Computed values

Within LAK ΔSCF on r²SCAN geometries, a Ga atom (neighbours O at 1.78, 1.85 and 1.87 Å; H at 1.63 Å; nearest metal Zn at 2.87 Å; 1.63 Å from the defect) at an O vacancy holding one H (charge +1; as H on metal; the missing O was bonded to 2 In, 1 Ga and 1 Zn; nearest metals Ga at 1.7 Å, In at 2.4 Å, Zn at 2.6 Å, In at 2.8 Å and Zn at 3.2 Å) in InGaZnO4 (amorphous) (remark: not checked against measurements; a learned potential made the glass; without the cell's charged background, about 0.2 eV higher per unit of positive charge) is found to have a Ga 2p chemical shift in binding energy, referenced to the average of all Ga sites in the defect-free film of 0.15 eV.

The reaction [C2H3O2]* + HfI4 → I* + [C2H3O2]HfI3 at a full inhibitor layer of acetic acid (bound by AcOH + NH2* → C2H3O2* + NH3; 4.3 per nm²) on amorphous Si3N4 with 4.3×10¹⁴ cm⁻² NH2 and 4.3×10¹⁴ cm⁻² NH (in-plane cell area 1.16 nm², pressure of the gas 10 Pa) was studied in transition-state theory on HSE06-D3(BJ)//r²SCAN+rVV10 (remark: not checked against measurements; its edge-sharing tetrahedra may be unusually reactive; one patch of a glass that a learned potential made; the slab has a lower form; with estimated vibrations), where its lg(k/s⁻¹) for the reaction starting from the adsorbed state, 250 °C equals -14.8.

the reaction HCl* → Cl* + H* on Si-terminated TiSi(210) (axes b < c < a) was studied in harmonic transition-state theory on rev-vdW-DF2 (remark: this method missed its lab check on barriers; the saddle is mainly another motion than the bond's breaking), where its log10 k_f(200 °C) in s⁻¹ equals 12.8, its log10 k_f(300 °C) in s⁻¹ equals 12.8, its log10 k_f(400 °C) in s⁻¹ equals 12.8, its log10 k_b (s⁻¹ per site, unit coverages) at 300 °C equals 2.6 and its common logarithm of the reaction probability per molecule striking the surface from the gas at 300 °C equals 0.0.

Within PBEsol on HSE06 geometries, interstitial H next to interstitial O in diamond cubic Si (Fd-3m) (charge 0, spin 1/2, about Cs symmetry, nucleus: Si with 1 O at 1.65 Å and 3 Si at 2.33 to 2.35 Å, 4.47 Å from the atom with the most spin) (remark: this charge is never the stable one; probably depends on the cell's size; the isotropic part lacks core polarization) is found to have a Fermi-contact hyperfine coupling a for silicon-29 of -20.8 MHz and a ²⁹Si anisotropic hyperfine parameter b (with A∥ = a + 2b) of -0.70 MHz.

Within ωB97M-V//ωB97X-D3(BJ), gaseous WI (name: tungsten monoiodide) is found to have an energy change of the cation on relaxation from the neutral geometry of -0.07 eV.

Within rev-vdW-DF2, an ordered monolayer of the carboxylic acid C12H24O2 (R-COOH → RCOO* + H*, R = undecyl, H* on a surface anion) on bare monoclinic HfO2(-111) (4.58 molecules per nm², 2 per cell) (remark: this kind of calculation missed its lab check; such tilts were far too large) is found to have an average tail tilt angle from the surface normal of 42 degrees.

Within scalar-relativistic r²SCAN, a pair of neutral Sb and Lu atoms in vacuum (unrestricted formalism, lowest electronic state obtained) is found to have a ⟨S²⟩ value at R = 0.4 Å of 0.00, a ⟨S²⟩ value at R = 0.45 Å of 0.00, a ⟨S²⟩ value at R = 0.5 Å of 2.01, a ⟨S²⟩ value at R = 0.6 Å of 2.02, a ⟨S²⟩ value at R = 0.7 Å of 2.01 and a ⟨S²⟩ value at R = 0.8 Å of 2.01.

the gas-phase reaction SiF3(OiPr) → SiF3(OH) + propene was studied in ωB97M-V//PBE0-D3(BJ) (remark: not checked against measurements), where its heat of reaction at 298 K (ΔH, negative if exothermic) equals 63.9 kJ/mol, its ΔG_r at 298 K and 1 bar equals 12 kJ/mol, its ΔG_r at 500 K and 1 bar equals -25 kJ/mol and its ΔG_r at 700 K and 1 bar equals -63 kJ/mol.

A Ga atom (neighbours O at 1.80, 1.83, 1.86 and 1.89 Å; nearest metal Ga at 3.13 Å; 2.51 Å from the defect) at interstitial H (charge +1; as a hydroxyl; nearest metals Ga at 2.5 Å, In at 2.7 Å, In at 3.0 Å, In at 3.3 Å and Zn at 3.5 Å) in In-Ga-Zn oxide (amorphous, 2:1:1 metal atomic ratio) was studied in HSE06 on r²SCAN geometries (remark: such values missed their lab check; a learned potential made the glass), where its ⁷¹Ga quadrupole coupling constant (C_Q) equals 21.6 MHz and its quadrupolar asymmetry parameter η_Q equals 0.41.

WOF2 adsorbed on W(110) was studied in detailed balance with unit sticking on RPBE//rev-vdW-DF2 (remark: the same calculation in rev-vdW-DF2 missed its lab check on binding energies), where its log10 k_des (s⁻¹) at 200 °C equals -19.9, its log10 k_des (s⁻¹) at 300 °C equals -13.4 and its log10 k_des (s⁻¹) at 400 °C equals -8.8.

Within r2SCAN meta-GGA, Ta-doped β-Ga2O3 (C2/m, 4.17% of Ga sites substituted, 1.6×10²¹ cm⁻³) (periodic array of neutral dopants, site beside 6 O, at the undoped r2SCAN lattice) (remark: not checked against measurements) is found to have a mean stress-free linear lattice strain of 0.684 %, a lattice strain along a if the cell were freed of 0.529 %, a lattice strain along b if the cell were freed of 0.965 %, a lattice strain normal to a and b if the cell were freed of 0.556 %, a linear lattice strain per unit dopant concentration of 4.31 Å3 and a theoretical E_g(strained) − E_g(unstrained) for the dopant-induced lattice strain alone of -0.162 eV.

Within ωB97M-V/SMD//B3LYP-D4, H3PO4 attack on an AlF2(H2O)-OAl(OH)2(H2O) cluster representing Al2O3 with Al–O bond rupture in aqueous medium (3 additional explicit waters, etchant concentration 1 mol/L, via initial coordination of the entering group to the metal) (remark: this method missed its lab check; the metal has fewer neighbors than in many solids, so may react far more easily than its film; the metal may hold too few waters; ωB97M-V's barriers on metals are below measured ones; forms with a further bridge, which can be much lower, were left out) is found to have a Δ‡G at 25 °C (greatest increase from the reactants or any preceding local minimum) of 35.4 kJ/mol and a log₁₀(k_TST/s⁻¹) per bond (25 °C, [etchant] = 1 M) of 6.6.

Within transition-state theory on RPBE//r²SCAN+rVV10, the reaction O-MoCl4* + BH3 → O-MoHCl3* + BH2Cl (ligand swap with a co-reactant; following O-H* + MoCl5 → O-MoCl4* + HCl; the grafted Mo is bonded to one O of the surface) on α-cristobalite SiO2(101) with 4.9 single Si-OH groups per nm² (1.63 nm² surface cell) (remark: not checked against measurements; the products lie above the transition state) is found to have a log10(k/s⁻¹) from the adsorbed state at 400 °C of 8.5.

Within detailed balance with unit sticking on optB88-vdW//rev-vdW-DF2, SiF2I2 on the Si-terminated PtSi(011) surface (axes b < a < c) (remark: the same calculation in rev-vdW-DF2 missed its lab check on binding energies) is found to have a log10 k_des (s⁻¹) at 200 °C of 11.2, a log10 k_des (s⁻¹) at 300 °C of 12.1 and a log10 k_des (s⁻¹) at 400 °C of 12.8.

An O atom (bonded to 1 In, 1 Ga and 1 Zn; 3.04 Å from the defect) at interstitial H (charge -1; as a hydroxyl; nearest metals Zn at 2.4 Å, Zn at 2.5 Å, In at 2.6 Å, In at 2.6 Å and In at 2.7 Å) in In-Ga-Zn oxide (amorphous, 2:1:3 metal atomic ratio) was studied in r2SCAN meta-GGA (remark: not checked against measurements; a learned potential made the glass; metals trap two of the electrons, and in HSE06 such forms are almost never as stable as charge +1; includes a lasting rearrangement of the glass; without the cell's charged background, about 0.2 eV higher per unit of positive charge; with the core hole its sign may differ), where its ΔE_B(O 1s, initial state) with respect to the pristine-film O average equals 0.06 eV and its initial-state O 1s core-level binding energy shift relative to the same atom in the defect-free structure equals -0.13 eV.

Within LC-ωPBE-D3(BJ)/SMD//B3LYP-D4, the aqueous reaction of the HF2⁻ anion with Zn(OH)(H2O)2-OIn(OH)2(H2O) (a model cluster for oxides of In, Ga, Zn or Sn, including IGZO and ITO) that breaks the Zn-O bond (3 additional explicit waters, etchant concentration 1 mol/L, via initial coordination of the entering group to the metal) (remark: this method missed its lab check; the change with temperature is unreliable; the metal has fewer neighbors than in many solids, so may react far more easily than its film; the metal may hold too few waters; ωB97M-V's barriers on metals are below measured ones; forms with a further bridge, which can be much lower, were left out) is found to have a log₁₀(k_TST/s⁻¹) per bond (80 °C, [etchant] = 1 M) of 7.2.

The band of the rock of CH3 bonded to Si (mixed with the bend of OH bonded to two Al; the higher in wavenumber of 2 such; 4 modes per cell) at the reacting site after the step O-H* + SiMe2(NMe2)2 → O-SiMe2(NMe2)* + HNMe2 on α-Al2O3(0001) (hydroxylated, bridging OH: 15.3 nm⁻²) (cell area 1.4 nm²) was studied in DFT (PBEsol) (remark: not checked against measurements; the product may have lower forms; rough, from few k-points), where its IR intensity per cell summed over both in-plane directions equals 930 km/mol.

AlN (wurtzite), Er content 50% of cation sites (fully relaxed, single Al24Er24N48 SQS) was studied in DFT-LDA (remark: not checked against measurements), where its unit-cell edge length a equals 3.461 Å and its c-axis lattice parameter equals 5.052 Å.

WCl5 + SiH2Cl2 → WHCl4 + SiHCl3 (gas-phase ligand exchange) was studied in ωB97X-D3(BJ), where its ΔS‡(298 K, 1 bar) relative to separated reactants on the doublet surface equals -176.9 J/(mol K) and its vibrational zero-point component of Δ‡H on the doublet PES referenced to the separated reactants equals 4.9 kJ/mol.

Within harmonic transition-state theory on optB88-vdW//rev-vdW-DF2, the elementary step Al(N(CH3)2)(ads) → Al(ads) + N(CH3)2(ads) on the mixed Al/Ir-terminated IrAl(110) surface (remark: the same calculation in rev-vdW-DF2 missed its lab check on barriers) is found to have a log10 k_f(200 °C) in s⁻¹ of -2.5, a log10 k_f(300 °C) in s⁻¹ of -0.1, a log10 k_f(400 °C) in s⁻¹ of 1.6 and a log10 k_b (s⁻¹ per site, unit coverages) at 300 °C of 9.3.

the gas-phase ion-pair formation e⁻ + Cu(acac)(NH3) → Cu(acac)⁻ + NH3⁺ + e⁻ (acac: acetylacetonato) was studied in PBE0-D3(BJ)//ωB97X-D3(BJ) (remark: not checked against measurements), where its minimum energy thermochemically required for the reaction at 0 K equals 10.80 eV.

Within ωB97M-V//ωB97X-D3(BJ), the gas-phase dissociation SiF2I2⁺ → SiFI2 + F⁺ (remark: not checked against measurements) is found to have a 0 K dissociation energy of 14.08 eV.

the reaction Ir(C2H4)2(acac)(g) + 3 (CH3)2NNH2(g) → Ir(s) + 3 CH3NCH2(g) + 2 C2H4(g) + 3 HCN(g) + 2 CO(g) + 13/2 H2(g) (acac: acetylacetonate) was studied in ωB97M-V with measured sublimation enthalpies (remark: this method missed its lab check), where its change in enthalpy on reaction, ΔH, at 298 K equals 5.98 eV.

Within r²SCAN ΔSCF on r²SCAN+rVV10 geometries, a surface Zr atom (bonded to 6 O and H; 0.9 Å below the adsorbate-free surface's top heavy atom) beside reacted B2H6 (rearranged) on bare monoclinic ZrO2(-111) (coverage 0.75 per nm²) (remark: its lab check passed, but had no case like this; its calibration, in a metal, may not carry over; other products may be lower; less sure for a transition metal in a compound) is found to have a Zr 3d5/2 BE (vs. E_vac of the adsorbate-free surface, one-point calibration to experiment) of 186.75 eV.